Calculated properties

Q: What does r²SCAN give for orthorhombic GaAu₂Ca in Pnma, #62?
A: The unscreened Drude plasma energy is 3.45 eV, the minimum Drude plasma frequency over polarization directions is 2.41 eV, the position of the lowest plasmon resonance is 12.05 eV, the negative of the ratio of the real to the imaginary part of the permittivity at 633 nm is 0.13, the α_s (opaque sample) is 39 % and the luminous transmittance of a 10 nm thick film is 24 %.

Q: What does r2SCAN+rVV10 give for SbSeBr in Pnma?
A: The elastic tensor component C11 is 29.8 GPa, the elastic tensor component C12 is 13.2 GPa, the elastic tensor component C13 is 18.5 GPa, the elastic tensor component C22 is 61.9 GPa, the elastic tensor component C23 is 12.9 GPa and the elastic tensor component C33 is 25.8 GPa.